DFT results

With r2SCAN, we obtain for strontium palladium gallium germanide (SrPdGa2Ge) [Cmcm] a nearest neighbours (Pd–Ga) of 2.55 Å, a nearest neighbours (Pd–Ge) of 2.55 Å and a nearest neighbours (Sr–Ge) of 3.18 Å.
Calculations on V11Ir intermetallic [Immm] with r2SCAN yield a nearest neighbours (V–V) of 2.52 Å and a nearest neighbours (V–Ir) of 2.59 Å.
Calculations on calcium palladium germanide (Ca3Pd3Ge2) [Pnma] with r2SCAN yield a nearest neighbours (Pd–Ge) of 2.47 Å and a nearest neighbours (Ca–Pd) of 2.94 Å.
With r2SCAN, we obtain for ordered V2Ge0.5Si0.5N [P-6m2] a nearest neighbours (V–N) of 2.01 Å, a nearest neighbours (V–Si) of 2.59 Å and a nearest neighbours (V–Ge) of 2.65 Å.
Calculations on Sr2MnSnCl8 [P2/m] with r²SCAN+U+rVV10 yield a nearest neighbours (Mn–Cl) of 2.56 Å, a nearest neighbours (Sn–Cl) of 2.78 Å and a nearest neighbours (Sr–Cl) of 2.85 Å.
With r²SCAN+U, we obtain for lithium iron fluoride (Li2FeF5) [C2/c] a nearest neighbours (Li–F) of 1.87 Å and a nearest neighbours (Fe–F) of 1.91 Å.
Calculations on TaVRh6 intermetallic [P4/mmm] with r2SCAN yield a nearest neighbours (Rh–Rh) of 2.66 Å, a nearest neighbours (V–Rh) of 2.68 Å and a nearest neighbours (Ta–Rh) of 2.70 Å.
Calculations on potassium praseodymium tantalum oxide (KPr2TaO6) [C2/m] with r2SCAN yield a nearest neighbours (Ta–O) of 1.84 Å, a nearest neighbours (Pr–O) of 2.35 Å and a nearest neighbours (K–O) of 2.61 Å.
Calculations on Ca3Zn3In8 intermetallic [Immm] with r2SCAN yield a nearest neighbours (Zn–Zn) of 2.78 Å, a nearest neighbours (Zn–In) of 2.82 Å, a nearest neighbours (In–In) of 2.90 Å, a nearest neighbours (Ca–Zn) of 3.18 Å and a nearest neighbours (Ca–In) of 3.33 Å.
Calculations on scandium ruthenium aluminum silicide (Sc3RuAl3Si2) [P-62m] with r2SCAN yield a nearest neighbours (Al–Si) of 2.57 Å, a nearest neighbours (Ru–Al) of 2.57 Å and a nearest neighbours (Sc–Ru) of 2.79 Å.
With r2SCAN, we obtain for FePdPtZn [I-4m2] a nearest neighbours (Fe–Pd) of 2.66 Å, a nearest neighbours (Fe–Pt) of 2.66 Å and a nearest neighbours (Pd–Zn) of 2.66 Å.
With r2SCAN, we obtain for CaPdAg4 intermetallic [F-43m] a nearest neighbours (Ag–Ag) of 2.72 Å, a nearest neighbours (Ca–Ag) of 3.20 Å and a nearest neighbours (Pd–Ag) of 3.20 Å.
Calculations on Al2GdHgMg3Y2 [Amm2] with r2SCAN yield a nearest neighbours (Mg–Al) of 2.86 Å, a nearest neighbours (Mg–Hg) of 2.88 Å, a nearest neighbours (Y–Hg) of 3.13 Å and a nearest neighbours (Gd–Hg) of 3.15 Å.
With r2SCAN, we obtain for Y6Cu2S [P21/c] a nearest neighbours (Y–S) of 2.69 Å and a nearest neighbours (Y–Cu) of 2.86 Å.
Calculations on yttrium rhodium oxide (Y6Rh2O) [P21/c] with r2SCAN yield a nearest neighbours (Y–O) of 2.41 Å and a nearest neighbours (Y–Rh) of 2.72 Å.
Calculations on Tl2AlF5 [Cmcm] with r2SCAN yield a nearest neighbours (Al–F) of 1.79 Å and a nearest neighbours (Tl–F) of 2.90 Å.
With r2SCAN, we obtain for La2AgAl5 [Cmcm] a nearest neighbours (Ag–Al) of 2.60 Å, a nearest neighbours (Al–Al) of 2.64 Å and a nearest neighbours (La–Al) of 3.23 Å.
With r2SCAN, we obtain for ordered BaZn2Sn0.5Si1.5 [P-4m2] a nearest neighbours (Zn–Si) of 2.50 Å, a nearest neighbours (Zn–Sn) of 2.72 Å and a nearest neighbours (Ba–Zn) of 3.40 Å.
With r2SCAN, we obtain for K5SbO5 [C2] a nearest neighbours (Sb–O) of 1.92 Å and a nearest neighbours (K–O) of 2.53 Å.
Calculations on cesium bismuth beryllium chloride (CsBiBe2Cl8) [R-3] with r²SCAN+rVV10 yield a nearest neighbours (Be–Cl) of 1.93 Å, a nearest neighbours (Bi–Cl) of 2.73 Å and a nearest neighbours (Cs–Cl) of 3.60 Å.
Calculations on AsBOV [P4/nmm] with r2SCAN yield a nearest neighbours (V–O) of 1.99 Å and a nearest neighbours (B–As) of 2.18 Å.
Calculations on Cs2SeOF4 [Cmcm] with r2SCAN yield a nearest neighbours (Se–O) of 1.61 Å, a nearest neighbours (Se–F) of 1.99 Å and a nearest neighbours (Cs–F) of 2.97 Å.
With r²SCAN+rVV10, we obtain for CrSSe [P-6m2] a nearest neighbours (Cr–S) of 2.34 Å and a nearest neighbours (Cr–Se) of 2.44 Å.
With r2SCAN, we obtain for LaPdPt4 intermetallic [F-43m] a nearest neighbours (Pt–Pt) of 2.67 Å, a nearest neighbours (La–Pt) of 3.15 Å and a nearest neighbours (Pd–Pt) of 3.15 Å.
With r2SCAN, we obtain for niobium aluminum boride (NbAlB4) [P6/mmm] a nearest neighbours (B–B) of 1.73 Å, a nearest neighbours (Al–B) of 2.37 Å and a nearest neighbours (Nb–B) of 2.49 Å.
Calculations on sodium strontium actinium fluoride (NaSr2AcF8) [Pmmm] with r2SCAN yield a nearest neighbours (Sr–F) of 2.38 Å, a nearest neighbours (Ac–F) of 2.46 Å and a nearest neighbours (Na–F) of 2.53 Å.
Calculations on LaNi3Cu2 intermetallic [P6/mmm] with r2SCAN yield a nearest neighbours (Ni–Cu) of 2.45 Å and a nearest neighbours (La–Cu) of 2.92 Å.
Calculations on AtBrLa [Cmcm] with r²SCAN+rVV10 yield a nearest neighbours (La–Br) of 3.17 Å and a nearest neighbours (La–At) of 3.43 Å.
Calculations on MgPd9Sn2 intermetallic [P4/mmm] with r2SCAN yield a nearest neighbours (Mg–Pd) of 2.79 Å, a nearest neighbours (Pd–Pd) of 2.79 Å and a nearest neighbours (Pd–Sn) of 2.80 Å.
Calculations on MoNb2S4Se2 [Cm] with r²SCAN+rVV10 yield a nearest neighbours (Nb–S) of 2.47 Å and a nearest neighbours (Mo–Se) of 2.53 Å.
With r2SCAN, we obtain for LaCuAu4Al2 intermetallic [R-3m] a nearest neighbours (Au–Al) of 2.66 Å, a nearest neighbours (Cu–Au) of 2.67 Å and a nearest neighbours (La–Au) of 3.16 Å.
Calculations on Ba2TeS [P63/mmc] with r²SCAN+rVV10 yield a nearest neighbours (Ba–S) of 3.24 Å and a nearest neighbours (Ba–Te) of 3.48 Å.